Calculated properties

Compound	Space group	System	Theory	Remark	Highest zone-center phonon [cm⁻¹]
Pb₃GeO₆	R3̄	-	r²SCAN	without LO-TO splitting	670
CuCaF₆	R3̄	(0001) in-plane biaxial strain of -1.6%	r²SCAN	without LO-TO splitting	575
HgZrS₂	R3̄m	-	r²SCAN	without LO-TO splitting	336
RhNiBaP₂	I4̄m2	-	GGA-PBEsol	without LO-TO splitting	368
SnTaBa₂O₆	P4/mmm	ε_[110] = -1.5%, uniaxial	HSE	without LO-TO splitting	634
NaIrSe2	R3m	-	GGA-PBEsol	without LO-TO splitting	222
TiSiTa₂C₄	P2/m	-	PET-MAD-S 1.6 (machine-learned potential)	without LO-TO splitting	782
CuIn3As2Se2	P-4m2	-	GGA-PBEsol	without LO-TO splitting	223